When a C atom (in C4H10Ga; bonded to 3 H and C; 2.3 Å above the adsorbate-free surface's top heavy atom) of the adsorbed product of the step GaEt3 → GaEt2* + Et* on bare monoclinic HfO2(-111) (coverage 0.76 per nm²) is calculated with r2SCAN on r2SCAN+rVV10 geometries (remark: the product may have lower forms), the ground-state QTAIM charge of C is -0.02 e, the q<sub>Bader</sub>(C) with the core hole (hole charge included) is -1.05 e and the Bader electrons gained by the adsorbate upon core-hole creation (overestimates the charge transfer) is 0.14.